With LDA, we obtain for Cl1 Fe1 Mo1 O4 (P4/nmm) a calculated band gap of 1.11 eV.
Calculations on Zn8SeTe7 (R3m) with PBEsol yield a volume of 27.2 Å³ per atom.
With r2SCAN+D3(BJ), we obtain for Se6 Sn1 Ti2 (P-31m) (on the lattice of Hf2SnSe6) a bulk modulus of 18 GPa.
Calculations on C2 N2 Te1 (Cmce) with rVV10 yield an electron effective mass of 1.09 electron masses.
With PBEsol, we obtain for MgCdCoAs2O8 (P1) (remark: doubtful) an electron effective mass of 7.35 electron masses.
With PET-OMat-S (machine-learned potential), we obtain for Hf1 Ni3 Si4 (Pm) a lowest optical phonon at the zone centre (negative if imaginary) of 100.3 cm⁻¹.
With PBEsol, we obtain for Se1 Sn1 Sr3 (Pm-3m) a volume of 37.9 Å³ per atom.
With PBEsol, we obtain for Pb4 S3 Se1 (Cmmm) a volume of 26.4 Å³ per atom.